Computed values

r²SCAN gives In6ReO12 in R-3, #148 a maximum on-site magnetic moment of 0.43 Bohr magnetons, a saturation magnetic polarisation J_s of 0.00 T and a ferromagnetic stabilization energy relative to the lowest competing magnetic order of -1 meV per magnetic atom.

r²SCAN predicts that Mg6ZnFe17O31N in P1, #1 has a maximum on-site magnetic moment of 3.92 Bohr magnetons, a saturation magnetic polarisation J_s of 1.08 T and a ferromagnetic stabilization energy relative to the lowest competing magnetic order of -188 meV per magnetic atom.

r²SCAN gives Cu3RuO4 in P-1, #2 a maximum on-site magnetic moment of 0.54 Bohr magnetons.

r2SCAN+U+rVV10 predicts that CoMoF6 in R-3 has a maximum on-site magnetic moment of 2.64 Bohr magnetons, a saturation magnetic polarisation J_s of 0.11 T and a ferromagnetic stabilization energy relative to the lowest competing magnetic order of -27 meV per magnetic atom.